Computed values

When the gas-phase dissociative electron attachment e⁻ + (CH2SiH3)2 → SiH3CH2CH2⁻ (as loosely held pieces) + SiH3 (parent molecule: 1,4-disilabutane) is calculated with CCSD(T)//ωB97X-D3(BJ) (remark: not checked against measurements), the E<sub>th</sub> (thermochemical, 0 K) is 2.88 eV.

We ran r2SCAN-D4//ωB97X-D3(BJ) on the gas-phase dissociative ionization e⁻ + BCl(NH2) → BCl + NH2⁺ + 2 e⁻ (remark: not checked against measurements) and found that its E<sub>th</sub> (thermochemical, 0 K) is 15.40 eV.

When the gas-phase dissociative electron attachment e⁻ + Se(SiMe3)2 → Se(SiMe3) + SiMe3⁻ is calculated with r2SCAN-D4//ωB97X-D3(BJ) (remark: not checked against measurements), the E<sub>th</sub> (thermochemical, 0 K) is 2.72 eV.

We ran CCSD(T)//ωB97X-D3(BJ) on the gas-phase ion-pair formation e⁻ + CF3CH=CHCF3 → CF3CHCH⁻ + CF3⁺ + e⁻ (parent molecule: (E)-1,1,1,4,4,4-hexafluoro-2-butene) (remark: not checked against measurements) and found that its E<sub>th</sub> (thermochemical, 0 K) is 12.10 eV.

We ran B2GP-PLYP-D3(BJ)//ωB97X-D3(BJ) on the CO⁺ + ZrCl<sub>4</sub> + 2e⁻ fragmentation channel of gas-phase ZrCl<sub>4</sub>(CO) under electron impact (remark: not checked against measurements) and found that its E<sub>th</sub> (thermochemical, 0 K) is 14.31 eV.

When the gas-phase dissociative electron attachment e⁻ + PtCl(CO)2 → Pt(CO)2 + Cl⁻ is calculated with CCSD(T)//ωB97X-D3(BJ) (remark: not checked against measurements), the E<sub>th</sub> (thermochemical, 0 K) is -1.57 eV.

When the gas-phase dissociative electron attachment e⁻ + MoO2(NMe2)2 → MoO(NMe2)2⁻ + O is calculated with ωB97M-V//ωB97X-D3(BJ) (remark: not checked against measurements), the E<sub>th</sub> (thermochemical, 0 K) is 5.74 eV.

We ran PBE0-D3(BJ)//ωB97X-D3(BJ) on the gas-phase dissociative ionization e⁻ + Sn(vinyl)4 → Sn(vinyl)3 + C2H3⁺ + 2 e⁻ (remark: not checked against measurements) and found that its E<sub>th</sub> (thermochemical, 0 K) is 11.83 eV.

When the gas-phase dissociative electron attachment e⁻ + MoCl3(OiPr) → MoCl3 + OiPr⁻ is calculated with ωB97M-V//ωB97X-D3(BJ) (remark: not checked against measurements), the E<sub>th</sub> (thermochemical, 0 K) is 1.62 eV.

When the gas-phase dissociative ionization e⁻ + BCl(NMe3) → B(NMe3)⁺ + Cl + 2 e⁻ is calculated with B2GP-PLYP-D3(BJ)//ωB97X-D3(BJ) (remark: not checked against measurements), the E<sub>th</sub> (thermochemical, 0 K) is 9.94 eV.

When the gas-phase dissociative electron attachment e⁻ + CH2C≡CH → CHCCH⁻ + H (parent molecule: propargyl radical) is calculated with r2SCAN-D4//ωB97X-D3(BJ) (remark: not checked against measurements), the E<sub>th</sub> (thermochemical, 0 K) is 2.88 eV.

We ran CCSD(T)//ωB97X-D3(BJ) on H⁻ formation from gaseous BH<sub>2</sub>Br by electron-induced ion-pair dissociation, leaving BHBr⁺ (remark: not checked against measurements) and found that its E<sub>th</sub> (thermochemical, 0 K) is 11.14 eV.